Simulation summary

r2SCAN-D4/SMD//B3LYP-D4 with 12 explicit outer waters predicts that the aqueous half-reaction [RuF(H2O)5]²⁺ + e⁻ ⇌ [RuF(H2O)5]⁺ (remark: the method's mean absolute error on like measurements is 0.30 V) has an E° vs SHE of -0.33 V.

LC-ωPBE-D3(BJ)/SMD//B3LYP-D4 with no outer waters predicts that the electrode reaction [PtCl2(OH)3(H2O)]⁻ + 2 H⁺ + 2 e⁻ = [PtCl2(OH)(H2O)]⁻ + 2 H2O in water (remark: the same calculation in ωB97M-V/SMD missed its lab check; the method's mean absolute error on like measurements is 0.44 V) has an E° vs SHE of 1.17 V.